methylated a-SiO2 slab modeling SiOCH, bearing 2.8 Si-CH3 groups and 1.4 OH groups per nm², reaction BuCHCH2 → C6H12(CH3)* (in which the surface's Si-C bond parts, with what it took from the surface in brackets; BuCHCH2 = 1-hexene), 1.45 nm² cell, gas at 10 Pa / transition-state theory on ωB97M-V//r2SCAN+rVV10 (remark: r2SCAN+rVV10 missed its lab check on sticking probabilities; one patch of a glass that a learned potential made; the slab may have a lower form; with estimated vibrations) / log10 of the net turnover frequency in s⁻¹ at 150 °C, neglecting competing reactions -38.8 / log10 of the net turnover frequency in s⁻¹ at 250 °C, neglecting competing reactions -31.7 / log10 of the net turnover frequency in s⁻¹ at 350 °C, neglecting competing reactions -26.8 / log10 of the net turnover frequency in s⁻¹ at 450 °C, neglecting competing reactions -23.2